Sc3In2AlN6 (space group Cm) by DFT (PBEsol) (remark: doubtful) -> harmonic average of the effective mass of holes over crystal directions 0.537 m_0
LuGa2AlS6 (space group R3), +4.5% biaxial strain in the (0001) plane by DFT (PBEsol) -> harmonic average of the effective mass of holes over crystal directions 0.479 m_0, average of the two in-plane principal stresses (tension taken as positive) 6.732 GPa
ordered AlTe0.25Se0.625S0.125 (space group Pm), +4.5% uniaxial strain along [100] by PBE+D3(BJ) -> harmonic average of the effective mass of holes over crystal directions 0.373 m_0, energy relative to the unstrained structure 12.00 meV per atom, uniaxial stress (tension positive) 3.320 GPa
ordered Al0.6Ga0.4P0.6Sb0.4 (space group R3m) by r2SCAN meta-GGA (remark: doubtful: the gap is so narrow that the bands may be inverted) -> harmonic average of the effective mass of holes over crystal directions 0.198 m_0
HfPtSi (space group F-43m) by DFT (PBE) -> harmonic average of the effective mass of holes over crystal directions 0.420 m_0, VRH shear modulus G 64.77 GPa, isotropic Young's modulus in the Voigt–Reuss–Hill (VRH) scheme 171.4 GPa, C11 224.4 GPa, C12 130.1 GPa
Cd3Mg4S4Se3 (space group R3m), +2.4% biaxial strain in the (11-20) plane by DFT-LDA -> harmonic average of the effective mass of holes over crystal directions 0.421 m_0
Li2TaNbO6 (space group R3), at 2.5 GPa by DFT (PBE) -> harmonic average of the effective mass of holes over crystal directions 1.782 m_0
ordered Ge0.25Si0.75 (space group Cm), +1.5% uniaxial strain along [100], other dimensions held by DFT (PBEsol) -> harmonic average of the effective mass of holes over crystal directions 0.178 m_0, energy relative to the unstrained structure 2.496 meV per atom, uniaxial stress (tension positive) 2.541 GPa
hexagonal CsMgCl3 (space group P63/mmc) by r2SCAN+rVV10 -> harmonic average of the effective mass of holes over crystal directions 1.842 m_0
GeSiO4 (space group Fmmm), at 16 GPa by DFT-LDA -> harmonic average of the effective mass of holes over crystal directions 1.786 m_0
andalusite (Al2SiO5), +3% uniaxial strain along [001] by DFT (PBEsol) -> harmonic average of the effective mass of holes over crystal directions 3.073 m_0, energy relative to the unstrained structure 7.742 meV per atom, uniaxial stress (tension positive) 7.774 GPa
10H-silicon carbide (space group P3m1), -2% uniaxial strain along [0001] by DFT (PBEsol) -> harmonic average of the effective mass of holes over crystal directions 0.524 m_0, energy relative to the unstrained structure 7.210 meV per atom, uniaxial stress (tension positive) -11.03 GPa [experimental value: unstrained SiC (α, P63mc): hole mass 1 m_e (weighted average)]
silica (space group Cmcm), +1% biaxial strain in the (100) plane by DFT (PBEsol) (remark: doubtful) -> harmonic average of the effective mass of holes over crystal directions 1.785 m_0
PbZn4Se5 (space group R3m) by DFT (PBE) -> harmonic average of the effective mass of holes over crystal directions 0.434 m_0
ordered W0.75Mo0.25S2 (space group Pmm2) by PBE+D3(BJ) -> harmonic average of the effective mass of holes over crystal directions 0.665 m_0
alpha-sodium aluminate, +1% uniaxial strain along [1-100], other dimensions held by PBE+D3 (remark: doubtful) -> harmonic average of the effective mass of holes over crystal directions 2.412 m_0
Si5GeN8 (space group Pm), -3% biaxial strain in the (001) plane by DFT (PBE) (remark: doubtful) -> harmonic average of the effective mass of holes over crystal directions 1.409 m_0
yttrium niobate (space group P-4m2) by DFT (PBE) -> harmonic average of the effective mass of holes over crystal directions 1.362 m_0
ordered Sc0.25Ga0.5Al0.25N (space group P4mm) by TPSS -> harmonic average of the effective mass of holes over crystal directions 0.322 m_0
ordered Cd0.5Zn0.5S0.5Se0.5 (space group P3m1), +3.6% uniaxial strain along [0001] by DFT-LDA (remark: doubtful: the gap is so narrow that the bands may be inverted) -> harmonic average of the effective mass of holes over crystal directions 0.149 m_0
BaTi2SnO6 (space group P4/mmm) by DFT (PBEsol) (remark: doubtful) -> harmonic average of the effective mass of holes over crystal directions 0.824 m_0
LiAuO (space group Fddd) by r2SCAN meta-GGA -> harmonic average of the effective mass of holes over crystal directions 0.331 m_0
Mg3Cd3Zn2S8 (space group C2/m) by vdW-DF-cx -> harmonic average of the effective mass of holes over crystal directions 0.543 m_0
Pb3SnO4 (space group Pm) by DFT-LDA (remark: doubtful) -> harmonic average of the effective mass of holes over crystal directions 1.002 m_0